Crystal  System  Theory  min. W-W bond distance [Å]  Maximum bond distance r_max(W–W) [Å]  W–O(ads) bond length [Å]
clean W(110) surface  surface W atom (bonded to 10 W, and to O of the adsorbate; 0.1 Å above the adsorbate-free surface's top heavy atom; one of 2 alike) beside intact adsorbed MeCHO, at a coverage of 0.88/nm²  r²SCAN+rVV10  2.70  3.19  2.21